{"compound": "Al-terminated NiAl(100): AlH2(N(CH3)3)* -> AlH(N(CH3)3)* + H*", "method": "rev-vdW-DF2", "length of the breaking Al-H bond in the transition state [angstrom]": 2.92, "ν_imag of the transition state (magnitude, slab frozen) [cm^-1]": 462, "transition-state net Bader charge of the adsorbate [e]": -1.12, "ZPE correction to the forward barrier [eV]": -0.06}
{"compound": "AlH(CH3)2* → Al(CH3)2* + H* on the Al-terminated RuAl(100) surface with 6.5 CH3/nm² preadsorbed", "system": "slab area 1.07 × 10⁻¹⁴ cm² per cell", "method": "rev-vdW-DF2", "remark": "the barrier may be too high, as the path starts above the reactants' lowest state; the layer rearranges into a higher form than its reference, and a lower one may exist", "length of the breaking Al-H bond in the transition state [angstrom]": 2.13, "ν_imag of the transition state (magnitude, slab frozen) [cm^-1]": 1025, "transition-state net Bader charge of the adsorbate [e]": -0.32, "ZPE correction to the forward barrier [eV]": -0.10}